formula & symmetry & system & method & remark & result \\
\hline
organosilicate glass (SiCOH) with CH2 as a quarter of its bridges (modelled as Si32C16O48H32) & - & reaction Si-C + H2 → Si-H + H-C of one molecule with one Si-C bond, at one 1.86 Å bond picked as typical, with the attacked Si bonded to 2 O and 2 C, and the leaving C to 2 H and 2 Si at angles of 107°, 110° and 115° to the bond & PBE0-D3(BJ) on r2SCAN+rVV10 geometries & not checked against measurements; the glass is a bond-switching model & ΔE(free molecule + empty glass → pre-reaction complex) -0.07 eV \\
amorphous In-Ga-Zn oxide (In:Ga:Zn = 1:2:1) & - & O atom (bonded to 2 Ga and 1 Zn at 1.83 to 2.02 Å), defect-free, quenched sample 2 & r2SCAN with semicore states & such values missed their lab check; a learned potential made the glass & ¹⁷O quadrupole coupling constant (C_Q) 4.59 MHz \\
oxygen vacancy, amorphous InGaZnO4, 270 K/ps cooling & - & structure 5, 168 atoms per cell & HSE06 (relaxed in HSE06) & a learned potential made the glass; not checked against measurements; the RPA puts such levels lower in energy; corrected for the glass's own relaxation & trap depth below E_C of the (+2/0) level, with the energetically preferred site taken for each charge 0.25 eV \\
BuNH2 adsorbed on Si(100)-(2×1), with one Cl on each dimer atom & - & molecular adsorption, coverage 0.85 nm⁻² & ωB97M-V//r2SCAN+rVV10 & not checked against measurements & binding energy to the surface (negative if bound) -0.67 eV \\
the gas-phase dissociation Si(NMe2)2(OiPr)⁺ → Si(NMe2)(OiPr)⁺ + NMe2 & - & - & ωB97M-V//ωB97X-D3(BJ) & not checked against measurements & dissociation energy at 0 K 4.62 eV \\
the gas-phase reaction Fe(vtms)(CO)4 → Fe(vtms)(CO)3 + CO & - & vtms: vinyltrimethylsilane & a collision-limit estimate on ωB97M(2)//PBE0-D3(BJ) & not checked against measurements; a ground state's spin is unsure & upper bound on log10(k∞/s⁻¹) at 200 °C 0.5; upper bound on log10(k∞/s⁻¹) at 300 °C 3.5; upper bound on log10(k∞/s⁻¹) at 400 °C 5.6 \\
gas-phase ion-pair formation e⁻ + Rh(hfac) → Rh⁺ + hfac⁻ + e⁻ & - & hfac: hexafluoroacetylacetonato & r2SCAN-D4//ωB97X-D3(BJ) & not checked against measurements; a ground state's spin is unsure; an atom's spin-orbit lowering may be too small & 0 K thermochemical limit for the reaction 7.46 eV \\
wurtzite InN & P63mc & Sb on In's site, charge +2 & PBEsol & the host's gap nearly or wholly closes in this functional & minimum principal value of the onsite force-constant tensor Φ_ii of the antimony atom 24.5 eV/Å²; middle eigenvalue of the on-site force-constant matrix of Sb 25.6 eV/Å²; on-site force constant of Sb along the stiffest direction 25.6 eV/Å² \\
OH-terminated amorphous HfO2 (6.7 OH nm⁻²) & - & reaction Hf(NEtMe)4 → HfC12H32N4(H)* (in which the surface's O-H bond parts, with what it took from the surface in brackets; Hf(NEtMe)4 = tetrakis(ethylmethylamido)hafnium) at a full inhibitor layer of (dimethylamino)trimethylsilane (bound by SiMe3(NMe2) + H* → SiC3H9* + C2H7N; 2.5 per nm²), lateral cell area 1.19 nm², under 10 Pa of gas & transition-state theory on r2SCAN+rVV10 & not checked against measurements; an unconfirmed saddle; one patch of a glass that a learned potential made; with estimated vibrations & Arrhenius E_a of the reaction from the adsorbed state at 250 °C 0.61 eV; log10 of the pre-exponential factor for the reaction from the adsorbed state in s⁻¹ at 250 °C 12.6; log10(k/s⁻¹) from the adsorbed state at 250 °C 6.6; log10 of forward reaction events per site per second at 250 °C, disregarding the reverse reaction -1.9 \\
gas-phase reaction MoCpH(CO)3 + NH3 → MoH(NH2)(CO)3 + CpH & - & - & transition-state theory on CCSD(T)//PBE0-D3(BJ) & not checked against measurements; the saddle lies below the separated products; the barrier from the reactants' complex may be much higher & log10 of the pseudo-first-order rate constant in s⁻¹ at 100 Pa of co-reactant and 200 °C -21.3; log10 of the pseudo-first-order rate constant in s⁻¹ at 100 Pa of co-reactant and 300 °C -17.2; log10 of the pseudo-first-order rate constant in s⁻¹ at 100 Pa of co-reactant and 400 °C -14.3 \\
MgO & Fm-3m & B on Mg's site next to B on Mg's site, charge 0, C2 symmetry, atom: one of the defect's two B, with 3 O, 1 B and 3 Mg as neighbours & r2SCAN & the structure may be metastable in r2SCAN & Einstein wavenumber ν̃_E in the stiffest direction with the remaining atoms held fixed 1081 1/cm; single-atom vibrational frequency along the axis of intermediate stiffness with all other atoms frozen 693 1/cm; Einstein-oscillator wavenumber ν̃_E for one atom vibrating along its axis of smallest force constant in an otherwise rigid lattice 589 1/cm \\
one additional H atom incorporated in an amorphous Ta2N matrix & - & single cell, lowest-energy site, Ta neighbors at 1.90, 2.04 and 2.05 Å & r2SCAN & a learned potential made the glass & hydrogen vibrational wavenumber in the fixed host (lowest of three modes) 561 1/cm; rigid-host ν_vib(H) for the middle of the three modes 1201 1/cm; frequency of the highest of three localized H vibrations with the host held fixed 1408 1/cm \\
gaseous ZnMe(iBu)⁺ & - & doublet, cation of: isobutyl(methyl)zinc & ωB97X-D3(BJ) & - & zero-point vibrational energy (ZPVE) 4.213 eV \\
Ruddlesden-Popper Sr2TiO4 with 1 Sn for Ti in 4 formula units & - & stress-free, space group P4/m, the ideal Ruddlesden-Popper cell's axes a ≤ b, single domain at 0 K and fixed strain & LDA & the same calculation in r2SCAN+rVV10 missed its lab check & large-signal permittivity along b over ±1 MV/cm 63.0; change in polarization along b on applying 1 MV/cm 5.49 μC/cm2; stored energy density U under an electric field of 1 MV/cm along b 2.61 J/cm³ \\
gaseous GaOCl & - & name: chlorooxogallium & ωB97M-V//ωB97X-D3(BJ) & not checked against measurements & ionisation energy (vertical) 10.24 eV; adiabatic ionization potential 10.00 eV; EA_v 0.73 eV; electron affinity (adiabatic) 1.82 eV; VDE of the anion 3.01 eV \\
beta-Si3N4 & - & H(i)–Ti(Si) center, charge -2, spin 1/2, about Cs symmetry, nucleus: Ti with 1 H at 1.78 Å and 4 N at 1.93 to 2.07 Å, part of the defect and with the most spin & DD-PBE0 on HSE06 geometries & not checked against measurements & e²qQ/h of ⁴⁷Ti -51.6 MHz \\